Al3VC2P2 [P-3m1] was studied in PET-MAD-S 1.6 (machine-learned potential) (remark: without LO-TO splitting), where its highest optical phonon frequency at Γ equals 665 cm-1.
lanthanum bismuth arsenide (La5Bi4As) [#71] was studied in SevenNet-0 (machine-learned potential) (remark: without LO-TO splitting), where its highest optical phonon frequency at Γ equals 135 cm-1.
A freestanding sheet of C3NH5I (on the lattice of C3NH5Br) was studied in DFT-r2SCAN (remark: without LO-TO splitting), where its highest optical phonon frequency at Γ equals 3193 cm-1.
Within SevenNet-0 (machine-learned potential), intermetallic HfPtNi2Al4 [#160] (remark: without LO-TO splitting) is found to have a highest optical phonon frequency at Γ of 339 cm-1.
Within PET-OMat-S (machine-learned potential), intermetallic Ta2Pb [#139] (remark: without LO-TO splitting) is found to have a highest optical phonon frequency at Γ of 157 cm-1.
As1 Ga1 In4 Sb4 [#119] was studied in DFT-PBEsol (remark: without LO-TO splitting), where its highest optical phonon frequency at Γ equals 205 cm-1.
Pb4 Se1 Sn1 Te4 [#139] was studied in SevenNet-l3i5 (machine-learned potential) (remark: without LO-TO splitting), where its highest optical phonon frequency at Γ equals 126 cm-1.
tungsten ruthenium boride (W2RuB2) [#127] was studied in SevenNet-0 (machine-learned potential) (remark: without LO-TO splitting), where its highest optical phonon frequency at Γ equals 517 cm-1.